Simulation summary

Formula & Symmetry & experiment & Method & Remark & Result \\
\hline
triclinic Zr2CrO6 & P-1, no. 2 & - & r²SCAN+U & - & largest atom-resolved magnetic moment 1.85 Bohr magnetons; μ_0M 0.24 T; energy advantage of parallel spin alignment over the best alternative arrangement 1 meV per magnetic atom \\
rhombohedral Tb5Se4 & R-3m, no. 166 & - & r2SCAN meta-GGA & 4f moments left out; the magnetic order is undecided & largest atom-resolved magnetic moment 0.11 Bohr magnetons; μ_0M 0.02 T; Fermi-level spin polarization magnitude 2 %; energy advantage of parallel spin alignment over the best alternative arrangement 3 meV per magnetic atom \\
monoclinic RbKMn2Ga4(PO4)6·4H2O & C2, no. 5 & - & r²SCAN+U & the magnetic order is undecided & largest atom-resolved magnetic moment 4.19 Bohr magnetons; μ_0M 0.20 T; energy advantage of parallel spin alignment over the best alternative arrangement 0.0 meV per magnetic atom \\
orthorhombic Al2FeU & Cmcm, no. 63 & - & r2SCAN meta-GGA & - & largest atom-resolved magnetic moment 1.32 Bohr magnetons; μ_0M 0.32 T; Fermi-level spin polarization magnitude 49 %; energy advantage of parallel spin alignment over the best alternative arrangement 36 meV per magnetic atom \\
LiNiNbO4 & P4322 & - & r²SCAN+U & the magnetic order is undecided & largest atom-resolved magnetic moment 1.70 Bohr magnetons; μ_0M 0.31 T; energy advantage of parallel spin alignment over the best alternative arrangement 0.0 meV per magnetic atom \\
hexagonal NiCo4Ho & P-6m2, no. 187 & - & r2SCAN meta-GGA & 4f moments left out & largest atom-resolved magnetic moment 1.85 Bohr magnetons; μ_0M 0.97 T; Fermi-level spin polarization magnitude 58 %; energy advantage of parallel spin alignment over the best alternative arrangement 71 meV per magnetic atom \\
neodymium orthoferrite perovskite & - & ordered moment 4.57 μB (orthorhombic perovskite, powder, for Fe, neutron diffraction), saturation magnetisation 0.00616 T (orthoferrite (perovskite), 298 K, weak net moment of canted antiferromagnet) & HSE06 hybrid DFT & 4f moments left out & largest atom-resolved magnetic moment 3.98 Bohr magnetons; μ_0M 0.00 T; energy advantage of parallel spin alignment over the best alternative arrangement -205 meV per magnetic atom \\
ZrCoGa & P-62m & - & r²SCAN+rVV10 & the magnetic order is undecided & largest atom-resolved magnetic moment 0.95 Bohr magnetons; μ_0M 0.07 T; Fermi-level spin polarization magnitude 7 %; energy advantage of parallel spin alignment over the best alternative arrangement -26 meV per magnetic atom \\
rhombohedral AuNb4 & R-3m, no. 166 & - & r2SCAN meta-GGA & the magnetic order is undecided & largest atom-resolved magnetic moment 0.07 Bohr magnetons; μ_0M 0.05 T; Fermi-level spin polarization magnitude 0.00 %; energy advantage of parallel spin alignment over the best alternative arrangement 1 meV per magnetic atom \\
VMo2O6 & Pmn21 & - & r²SCAN+U & - & largest atom-resolved magnetic moment 1.10 Bohr magnetons; μ_0M 0.59 T; Fermi-level spin polarization magnitude 100 %; energy advantage of parallel spin alignment over the best alternative arrangement 23.8 meV per magnetic atom \\
tetragonal FeMn2B2 & P4/mbm, no. 127 & - & r2SCAN meta-GGA & - & largest atom-resolved magnetic moment 2.37 Bohr magnetons; μ_0M 1.71 T; Fermi-level spin polarization magnitude 43 %; energy advantage of parallel spin alignment over the best alternative arrangement 50 meV per magnetic atom \\
monoclinic FeSb3O7 & P2_1, no. 4 & - & r²SCAN+rVV10 & - & largest atom-resolved magnetic moment 3.78 Bohr magnetons; μ_0M 0.00 T; energy advantage of parallel spin alignment over the best alternative arrangement -52 meV per magnetic atom \\